Formula, System, Method, new O–H bond length in the product [Å]
α-cristobalite SiO2(101) surface with 2.4 trimethylsiloxy groups/nm² and 2.4 OH/nm², "etch step (*O)Si(CH3)3 + HF(g) + HF(g) → *OH + HF(g) + SiF(CH3)3(g) (HF breaking the last Si-O back bond, with a second HF as the proton's relay), periodic surface cell, 1.63 nm² in area", r2SCAN+rVV10, 0.97